* InBS₃ in P6₁: r2SCAN+rVV10 formation energy -0.6 eV/atom
* MnF₃ in Pm-3m: r2SCAN formation energy -2.8 eV/atom; vs experiment: MnF3 (C2/c): formation enthalpy -261 kcal/mol (298.15 K)
* La₂InGaO₆ in P2₁/c, non-spin-polarized: r2SCAN+U formation energy -2.9 eV/atom
* Co₂Al₂Si in Pbcn, non-spin-polarized: r2SCAN formation energy -0.3 eV/atom